## Sr5NbN5 [Pbcm]
r²SCAN results
high-frequency relative permittivity: 5.53
ε0 − ε∞: 11.2
refractive index n: 2.35
birefringence magnitude: 0.037
R (below Eg): 0.163
αe: 30.2 Å³ per formula unit

## orthorhombic SrLa3MgAlO8 [Amm2]
r²SCAN results
high-frequency relative permittivity: 4.25
ε0 − ε∞: 29.6
refractive index n: 2.06
birefringence magnitude: 0.066
R (below Eg): 0.120
αe: 22.8 Å³ per formula unit